Crystal; Space group; System; Method; Result
Hf₅RbTe₈(201̄); No. 12; -; DFT (r2SCAN); WF 2.89 eV
Al₄Pr₃Si₆; No. 164; -; DFT (r2SCAN); K0 81 GPa
WO2F2; Pmc21; Ru on W's site; r2SCAN+rVV10, against HSE06's band edges; "donor energy level below the bottom of the conduction band 2.47 eV; acceptor charge transition level referenced to the VBM 2.13 eV"
Al₄CoY₂Ge₂(001); No. 139; without spin polarization; DFT (r2SCAN); WF 2.62 eV
monoclinic HfO₂; -; -; DFT (r2SCAN); "electron self-trapping energy 0.07 eV; electron polaron level below the CBM 0.80 eV; energy gain from electron self-localization on a metal or metalloid atom 0.07 eV"
Cd₃Hg₂SeS₄; No. 119; -; hybrid DFT (HSE06); "valence band complexity factor Nv*K* from HSE06 1.2; mh* in the lightest direction (HSE06) 0.75 m_0; largest eigenvalue of the HSE06 hole effective mass tensor 6.91 m_0; minimum same-k energy spacing between the topmost valence band and the next near the valence band maximum in HSE06 0.07 eV; assured hole Fermi surface complexity factor (HSE06) 1.2; assured m*_DOS,h (HSE06) 1.18 m_0"
TiFeBiSrO₆; No. 146; -; DFT (r2SCAN); E_f -2.44 eV per atom
Ag₂Sr₃; No. 127; -; SCAN; E_f -0.26 eV per atom
Hg2CdTe2Se; Cmc21; -; r2SCAN+rVV10, harmonic; "lowest zone-centre optical mode frequency calculated with r2SCAN (negative if imaginary) 17 cm⁻¹; frequency of the top phonon branch at Γ at the r2SCAN level, ignoring LO-TO splitting 186 cm⁻¹; lowest r2SCAN phonon frequency at zone-boundary points q = G/2 (negative if imaginary) 14 cm⁻¹; r2SCAN most negative phonon frequency (0 if no imaginary modes) 0 cm⁻¹; highest r2SCAN phonon frequency 186 cm⁻¹; mode-averaged phonon frequency ω_avg from the r2SCAN meta-GGA 95 cm⁻¹"
Ag₂CaS₂; No. 164; -; DFT (r2SCAN); "theoretical density 5.13 g/cm³; energy above the convex hull of competing phases 21 meV/atom; E_coh 3.78 eV per atom"
Zr₃Ca₅F₂₂(001); No. 18; -; DFT (r2SCAN); VBM depth below vacuum 8.42 eV
cubic antiperovskite Ca₃SbN; -; elements: metals; r2SCANh; minimum site-exchange energy of two unlike atoms 8.66 eV